4H-SiC (P63mc), Hf on C's site, 4H polytype, hexagonal (h) C site, neutral, Hf relaxed off the site, like an interstitial beside a vacancy, 1e20 defects/cm³, averaged over directions / HSE06 (partly with r2SCAN force constants) + T-matrix and Boltzmann transport (remark: the same calculation in r2SCAN missed its lab check; from a small supercell, whose images affect the defect strongly) / lattice thermal conductivity at 300 K with a boundary scattering length of 20 nm: 21.3 W/mK / lattice thermal conductivity at 300 K with a boundary scattering length of 100 nm: 38.5 W/mK / lattice thermal conductivity at 300 K with a boundary scattering length of 1000 nm: 54.8 W/mK
diamond (carbon), substitutional Cr impurity, charge q = 0, 2S = 2, n$_{def}$ = 1×10²⁰ cm⁻³ / PBEsol (partly with r2SCAN force constants) + T-matrix and Boltzmann transport (remark: the same calculation in r2SCAN missed its lab check; leaves out scattering by the defect's spin or reorientation; from a small supercell, whose images affect the defect strongly) / phonon thermal conductivity at 300 K with the defect's mass mismatch but unchanged force constants: 707 W/mK / lattice thermal conductivity κ$_{L}$ at 300 K including only the force-constant perturbation of the defect: 736 W/mK
beta-silicon nitride (P6$_{3}$/m), Sn substituting for Si, neutral defects at 1e20 cm⁻³ / r2SCAN + T-matrix and Boltzmann transport (remark: this method missed its lab check; may not be converged in the phonon mesh; this method makes the pure crystal's conductivity far too high) / lattice thermal conductivity perpendicular to the c axis at 300 K: 54.0 W/mK / c-axis lattice thermal conductivity κ$_{L}$ at 300 K: 98.2 W/mK
zinc blende aluminum arsenide, C substituting for As, N$_{defect}$ = 1e20 cm^-3, charge state -1, free-carrier scattering omitted / HSE06 (partly with r2SCAN force constants) + T-matrix and Boltzmann transport (remark: the same calculation in r2SCAN missed its lab check on dopants that give free carriers) / phonon thermal conductivity at 300 K with the defect's mass mismatch but unchanged force constants: 58.7 W/mK
zinc blende indium phosphide, Fe substituting for In, charge q = 0, 2S = 5, n$_{def}$ = 1×10²⁰ cm⁻³ / HSE06 (partly with r2SCAN force constants) + T-matrix and Boltzmann transport (remark: the same calculation in r2SCAN missed its lab check; leaves out scattering by the defect's spin or reorientation) / lattice thermal conductivity at 300 K with a boundary scattering length of 20 nm: 4.16 W/mK / lattice thermal conductivity at 300 K with a boundary scattering length of 100 nm: 10.1 W/mK / lattice thermal conductivity at 300 K with a boundary scattering length of 1000 nm: 23.4 W/mK
alpha-aluminum oxide (R-3c), Ni interstitial, defect density 1e20 cm-3, +2 charge state, 2 unpaired spins, electron-phonon scattering not included / PBEsol (partly with r2SCAN force constants) + T-matrix and Boltzmann transport (remark: the same calculation in r2SCAN missed its lab check on dopants that give free carriers; the defect's scattering is probably a little low; leaves out scattering by the defect's spin or reorientation) / lattice thermal conductivity perpendicular to the c axis at 300 K: 28.1 W/mK / c-axis lattice thermal conductivity κ$_{L}$ at 300 K: 28.6 W/mK
ZnInGaO$_{4}$ (indium gallium zinc oxide) (R3m), Li substituting for Ga, modeled as ordered, net charge -2 per defect, ignoring phonon scattering by free carriers, mean over all directions / r2SCAN + T-matrix and Boltzmann transport (remark: this method missed its lab check on dopants that give free carriers; the defect's scattering is probably a little low; the real, disordered material conducts heat much less well) / lattice thermal conductivity at 300 K for a defect concentration of 1 × 10¹⁷ cm⁻³: 24.8 W/mK / κ$_{lat}$(300 K) at a defect concentration of 1×10¹⁸ cm⁻³: 24.7 W/mK / phononic thermal conductivity at 300 K with 1 × 10¹⁹ defects per cubic centimetre: 24.2 W/mK / κ$_{latt}$(300 K) at a defect concentration of 1×10²⁰ cm⁻³: 21.0 W/mK / κ$_{ph}$ (T = 300 K, n$_{def}$ = 1 × 10²¹ cm⁻³): 12.7 W/mK
diamond-cubic Ge (Fd-3m), Y on Ge's site, charge +1, Y relaxed off the site, no free-carrier scattering / r2SCAN + T-matrix and Boltzmann transport (remark: this method missed its lab check on dopants that give free carriers; rough, as it's largely extrapolated to long waves; rough, as an atom is too loosely held to be harmonic; sensitive to a small gap between the defect's levels) / κ$_{ph}$ (T = 300 K, n$_{def}$ = 1 × 10²¹ cm⁻³): 6.80 W/mK
wurtzite aluminum nitride (P6$_{3}$mc), Ir substituting for Al, charge state +2, free-carrier scattering neglected, defect concentration 1 × 10²⁰ cm⁻³, directionally averaged / r2SCAN + T-matrix and Boltzmann transport (remark: this method missed its lab check on dopants that give free carriers) / phonon thermal conductivity at 300 K with the defect's mass mismatch but unchanged force constants: 120 W/mK
beta-gallium(III) oxide (C2/m), Ti substituting for Ga, Ga_oct site, q = +1, 1×10²⁰ defects cm⁻³, without phonon-electron scattering, cell with b < c < a / HSE06 (partly with r2SCAN force constants) + T-matrix and Boltzmann transport (remark: the same calculation in r2SCAN missed its lab check on dopants that give free carriers; the defect's scattering is probably a little low; the change in the bonds probably reaches beyond the atoms calculated) / lattice thermal conductivity along the a axis at 300 K: 11.9 W/mK / phonon thermal conductivity in the b direction at 300 K: 19.0 W/mK / phonon thermal conductivity normal to the (001) plane at 300 K: 16.0 W/mK
zinc-blende AlP (F-43m), O on P's site, charge -1, O relaxed off the site, no free-carrier scattering, 1e20 defects/cm³ / HSE06 (partly with r2SCAN force constants) + T-matrix and Boltzmann transport (remark: the same calculation in r2SCAN missed its lab check on dopants that give free carriers) / phonon thermal conductivity at 300 K with the defect's mass mismatch but unchanged force constants: 94.6 W/mK
zinc blende boron phosphide (F-43m), N interstitial, N$_{defect}$ = 1e20 cm^-3, charge state +1, free-carrier scattering omitted / PBEsol (partly with r2SCAN force constants) + T-matrix and Boltzmann transport (remark: the same calculation in r2SCAN missed its lab check on dopants that give free carriers; from a small supercell, whose images affect the defect strongly) / lattice thermal conductivity κ$_{L}$ at 300 K with the defect modeled as a massless force-constant perturbation: 188 W/mK
cubic boron arsenide (F-43m), Ga substituting for B, neutral charge state / r2SCAN + T-matrix and Boltzmann transport (remark: this method missed its lab check) / lattice thermal conductivity at 300 K for a defect concentration of 1 × 10¹⁷ cm⁻³: 1420 W/mK / κ$_{lat}$(300 K) at a defect concentration of 1×10¹⁸ cm⁻³: 1220 W/mK / phononic thermal conductivity at 300 K with 1 × 10¹⁹ defects per cubic centimetre: 597 W/mK / κ$_{latt}$(300 K) at a defect concentration of 1×10²⁰ cm⁻³: 176 W/mK / κ$_{ph}$ (T = 300 K, n$_{def}$ = 1 × 10²¹ cm⁻³): 61.4 W/mK
zincite (zinc oxide), C substituting for O, charge q = 0, 2S = 2, n$_{def}$ = 1×10²⁰ cm⁻³, direction-averaged / HSE06 (partly with r2SCAN force constants) + T-matrix and Boltzmann transport (remark: the same calculation in r2SCAN missed its lab check; leaves out scattering by the defect's spin or reorientation; the change in the bonds probably reaches beyond the atoms calculated; from a small supercell, whose images affect the defect strongly) / phonon thermal conductivity at 300 K with the defect's mass mismatch but unchanged force constants: 54.1 W/mK / lattice thermal conductivity κ$_{L}$ at 300 K including only the force-constant perturbation of the defect: 32.7 W/mK
diamond cubic silicon (Fd-3m), Cr interstitial, defect density 1e20 cm-3, +1 charge state, 5 unpaired spins, electron-phonon scattering not included / r2SCAN + T-matrix and Boltzmann transport (remark: this method missed its lab check on dopants that give free carriers; leaves out scattering by the defect's spin or reorientation) / lattice thermal conductivity at 300 K with a boundary scattering length of 20 nm: 13.1 W/mK / lattice thermal conductivity at 300 K with a boundary scattering length of 100 nm: 25.0 W/mK / lattice thermal conductivity at 300 K with a boundary scattering length of 1000 nm: 41.6 W/mK
alpha-gallium nitride, Li substituting for Ga, direction-averaged, defect charge -2, carrier-phonon scattering not included / PBEsol (partly with r2SCAN force constants) + T-matrix and Boltzmann transport (remark: the same calculation in r2SCAN missed its lab check on dopants that give free carriers; the defect's scattering is probably a little low) / lattice thermal conductivity at 300 K for a defect concentration of 1 × 10¹⁷ cm⁻³: 224 W/mK / κ$_{lat}$(300 K) at a defect concentration of 1×10¹⁸ cm⁻³: 222 W/mK / phononic thermal conductivity at 300 K with 1 × 10¹⁹ defects per cubic centimetre: 200 W/mK / κ$_{latt}$(300 K) at a defect concentration of 1×10²⁰ cm⁻³: 125 W/mK / κ$_{ph}$ (T = 300 K, n$_{def}$ = 1 × 10²¹ cm⁻³): 46.5 W/mK
zinc blende Ge$_{0.5}$Si$_{0.5}$ (F-43m), Zr substituting for Si, ordered cell, q = 0, Zr relaxed off-site, n$_{def}$ = 1e20 cm⁻³ / PBEsol (partly with r2SCAN force constants) + T-matrix and Boltzmann transport (remark: the same calculation in r2SCAN missed its lab check; from a small supercell, whose images affect the defect strongly; the real, disordered material conducts heat much less well) / lattice thermal conductivity at 300 K with a boundary scattering length of 20 nm: 5.87 W/mK / lattice thermal conductivity at 300 K with a boundary scattering length of 100 nm: 10.2 W/mK / lattice thermal conductivity at 300 K with a boundary scattering length of 1000 nm: 16.9 W/mK
baddeleyite (zirconium dioxide), B substituting for Zr, q = -1, B relaxed off-site to a vacancy–interstitial-like geometry, no electron–phonon scattering, defect density 1e20 cm⁻³, isotropic average / HSE06 (partly with r2SCAN force constants) + T-matrix and Boltzmann transport (remark: the same calculation in r2SCAN missed its lab check on dopants that give free carriers; the host's anharmonic force constants fit less well than usual) / phonon thermal conductivity at 300 K with the defect's mass mismatch but unchanged force constants: 10.7 W/mK
AlSb (F-43m), Si on Al's site, charge +1, no free-carrier scattering / HSE06 (partly with r2SCAN force constants) + T-matrix and Boltzmann transport (remark: the same calculation in r2SCAN missed its lab check on dopants that give free carriers; the defect's scattering is probably a little low) / lattice thermal conductivity at 300 K for a defect concentration of 1 × 10¹⁷ cm⁻³: 68.6 W/mK / κ$_{lat}$(300 K) at a defect concentration of 1×10¹⁸ cm⁻³: 68.3 W/mK / phononic thermal conductivity at 300 K with 1 × 10¹⁹ defects per cubic centimetre: 65.6 W/mK / κ$_{latt}$(300 K) at a defect concentration of 1×10²⁰ cm⁻³: 51.0 W/mK / κ$_{ph}$ (T = 300 K, n$_{def}$ = 1 × 10²¹ cm⁻³): 27.2 W/mK
MgO (magnesium oxide) (Fm-3m), Be substituting for Mg, 1×10²⁰ cm⁻³ neutral defects, Be displaced from the lattice site after relaxation / r2SCAN + T-matrix and Boltzmann transport (remark: this method missed its lab check) / lattice thermal conductivity at 300 K with a boundary scattering length of 20 nm: 16.8 W/mK / lattice thermal conductivity at 300 K with a boundary scattering length of 100 nm: 26.3 W/mK / lattice thermal conductivity at 300 K with a boundary scattering length of 1000 nm: 35.4 W/mK
zinc blende gallium phosphide, As substituting for Ga, defect charge +2, carrier-phonon scattering not included / PBEsol (partly with r2SCAN force constants) + T-matrix and Boltzmann transport (remark: the same calculation in r2SCAN missed its lab check on dopants that give free carriers; the defect's scattering is probably a little low) / lattice thermal conductivity at 300 K for a defect concentration of 1 × 10¹⁷ cm⁻³: 96.9 W/mK / κ$_{lat}$(300 K) at a defect concentration of 1×10¹⁸ cm⁻³: 96.5 W/mK / phononic thermal conductivity at 300 K with 1 × 10¹⁹ defects per cubic centimetre: 93.2 W/mK / κ$_{latt}$(300 K) at a defect concentration of 1×10²⁰ cm⁻³: 73.7 W/mK / κ$_{ph}$ (T = 300 K, n$_{def}$ = 1 × 10²¹ cm⁻³): 38.5 W/mK
zinc-blende InAs (F-43m), P on As's site, neutral, 1e20 defects/cm³ / PBEsol (partly with r2SCAN force constants) + T-matrix and Boltzmann transport (remark: the same calculation in r2SCAN missed its lab check; the host's gap nearly or wholly closes in this functional) / lattice thermal conductivity at 300 K with a boundary scattering length of 20 nm: 3.05 W/mK / lattice thermal conductivity at 300 K with a boundary scattering length of 100 nm: 6.48 W/mK / lattice thermal conductivity at 300 K with a boundary scattering length of 1000 nm: 12.7 W/mK
tetragonal rutile tin dioxide, Fe interstitial, defect conc. 1E20/cm3, q = +3, 5 unpaired e⁻, directional avg., excl. free-carrier scattering / r2SCAN + T-matrix and Boltzmann transport (remark: this method missed its lab check on dopants that give free carriers; the defect's scattering is probably a little low; leaves out scattering by the defect's spin or reorientation) / lattice thermal conductivity κ$_{L}$ at 300 K with the defect modeled as a massless force-constant perturbation: 26.0 W/mK